Formula, Space group, Functional, Shear modulus [GPa], Young's modulus [GPa], experiment
chalcopyrite MgSiAs₂, -, r2SCAN+rVV10, 32, 82, -
Li₃AlO₂, "P3̄m1, #164", DFT-r2SCAN, 29, 75.6, -
MgMo₂O₄, "Fd3̄m, #227", r2SCAN+U, 43, 118, -
Ba₂CoSbO₆, "Amm2, #38", r2SCAN+U, 62, 159, -
AlTiN₂, "P4/mmm, #123", DFT-r2SCAN, 203, 490, "Ti0.5Al0.5N (alloy): Young's modulus 450 GPa (film, approximate, sputtered coating, residual stress -1.5 GPa)"
Ag₅V₂O₈, "P1, #1", DFT-r2SCAN, 11, 32, -
Sr₃(BO₃)₂, "R3̄c, #167", DFT-r2SCAN, 20, 56, -
Si₄CS₆, "F4̄3m, #216", r2SCAN+rVV10, 59, 142, -